Computed values

Within RPBE on rescaled rev-vdW-DF2 geometries, outward migration of fluorine at Ti(0001) (F coverage 1.9 nm⁻², lowest-energy subsurface site (depth ≤ 2.15 Å) → lowest-energy adsorption site) (remark: not checked against measurements; magnetic, but relaxed without spin) is found to have a zero-point-exclusive overall barrier height of 0.13 eV.